Simulation summary

Task: estimate the r2SCAN ΔSCF on r2SCAN+rVV10 geometries result for a surface Ta atom (bonded to 10 Ta, and to F and W of the adsorbate; level with the adsorbate-free surface's top heavy atom) beside reacted WF6 (split into F4W (on Ta) and 2 × F (on Ta)) on clean (110) surface of tantalum (adsorbed at a surface density of 0.81 × 10¹⁴ per cm²) (remark: its lab check passed, but had no case like this; other products may be lower).
Answer: core-level Ta 4f7/2 binding energy (from the Fermi level, calibrated to one measured line) 22.14 eV, core-level Ta 4f7/2 binding-energy shift (relative to the substrate's own line) 0.57 eV, initial-state part of the Ta 4f7/2 shift (relative to the substrate's own line) 0.56 eV and final-state (screening) part of the Ta 4f7/2 shift (relative to the substrate's own line) 0.01 eV